ordered Cs₀.₅K₀.₅Cl [R3̄m, No. 166] was studied in GW (G₀W₀@PBEsol), where its computed direct band gap equals 7.642 eV. Within GGA-PBEsol, TiSiO₄ [P2/c, No. 13] is found to have a lattice parameter along the a axis of 5.159 Å, a b-axis lattice constant of 5.176 Å, a lattice parameter c of 5.126 Å, a density of 3.905 g cm⁻³, an average nearest-neighbor distance of 1.812 Å and a β (conventional cell) of 119.6 degrees. Within GGA-PBEsol, GeSi5N8 [I-4] (+1.6% biaxial strain in the (001) plane) (remark: doubtful) is found to have a hole effective mass mh* harmonically averaged over directions of 1.323 m₀. TiO₂ [Pnma, No. 62] ([100], [010] shear strain component = +2.25%) was studied in PBEsol+U, where its direction-averaged optical dielectric constant equals 4.076 and its long-wavelength index of refraction (isotropic average) equals 2.019. When unstrained TiO2 (phase not stated) is measured, the refractive index is 2.584 (single crystal). When unstrained TiO2 (rutile, P42/mnm) is measured, the electronic permittivity is 7.37 (weighted mean over directions). Ba₃WO₆ [R3̄, No. 148] ((0001) biaxial strain, ε∥ = +1.6%, ε⊥ = 0) was studied in MS2, where its computed energy gap equals 3.16 eV. Within GGA-PBEsol, Be2HgZn3S6 [P3m1] is found to have a computed direct band gap of 0.971 eV. Within optB88-vdW, ordered GeS₀.₄Se₀.₂Te₀.₄ [I4mm, No. 107] is found to have an atomic volume of 25.5 A^3/atom. ordered MoS₀.₅Se₁.₅ [P3m1, No. 156] ((0001) in-plane biaxial strain of +0.75%) was studied in PBE+D3(BJ) (remark: without LO-TO splitting), where its highest-frequency Γ mode without LO–TO splitting equals 429 cm^-1. Within PET-OMat-S (machine-learned potential), YMg3Si2 [P6/mmm] is found to have a bulk modulus of 59 GPa. rutile SnO2 [P42/mnm] (+0.5% biaxial strain in the (001) plane) was studied in PET-MAD-S 1.6 (machine-learned potential), where its ΔE vs. the undeformed cell equals 0.591 meV per atom and its mean in-plane stress (negative in compression) equals 1.553 GPa. MgHgI4 [P-4m2] (-0.75% biaxial strain in the (001) plane) was studied in PBE+D3(BJ), where its ΔE vs. the undeformed cell equals 0.319 meV per atom and its mean in-plane stress (negative in compression) equals -0.166 GPa. Within GGA-PBE, Ag₄In [P6̄m2, No. 187] ((0001) in-plane biaxial strain of +3.6%) is found to have a density of states within about 0.2 eV of the Fermi energy of 0.263 states/eV per atom.